Computed values

[PET-OMat-S (machine-learned potential)] Zr6HgZn (Pm-3): bulk modulus K = 98 GPa
[MACE-MPA-0 (machine-learned potential)] MnPd3Cu4 (Immm): bulk modulus K = 137 GPa
[DFT-PBEsol] tetragonal CsAgBr2Cl (I4/mmm): bulk modulus K = 32 GPa
[SevenNet-l3i5 (machine-learned potential)] Hg2Cd2S3Te (Cm): bulk modulus K = 46 GPa
[DFT-PBEsol] Ag2ZnSiSSe3 (Cm): bulk modulus K = 63 GPa
[DFT-PBEsol] rhombohedral InGa2Al3As6 (R3): bulk modulus K = 68 GPa
[DFT-r2SCAN] L12 uranium trialuminide: bulk modulus K = 91 GPa
[DFT-PBEsol] Ti5WRe4 (P4/mmm), at 4 GPa: bulk modulus K = 252 GPa
[PET-OMAD-S (machine-learned potential)] tetragonal Rh5Zn4Al (P4/mmm): bulk modulus K = 189 GPa
[DFT-PBEsol] IrCo3Al4 (P4/mmm): bulk modulus K = 207 GPa
[DFT-PBEsol] tetragonal Zr3SiO8 (I-42m): bulk modulus K = 225 GPa
[rVV10] triclinic Si3H10Cl2N2O4 (P-1): bulk modulus K = 16 GPa
[SevenNet-0 (machine-learned potential)] YAg5 (C2/m): bulk modulus K = 73 GPa
[PET-OMat-S (machine-learned potential)] trigonal Ni2AuIn2 (P3m1): bulk modulus K = 105 GPa
[PET-OMat-S (machine-learned potential)] TiW6Al (R-3m): bulk modulus K = 243 GPa
[PET-OMat-S (machine-learned potential)] monoclinic Nb2Au (C2/m): bulk modulus K = 156 GPa